a learned potential, which relaxed it where DFT didn't gives LaNi<sub>3</sub>Pt<sub>2</sub> intermetallic (space group P6/mmm) a volume, as a learned potential alone relaxes it of 15.97 Å³ per atom, a formation energy, as a learned potential alone relaxes it of -0.501 eV per atom and an energy above rivals, as a learned potential alone relaxes it of 84 meV per atom.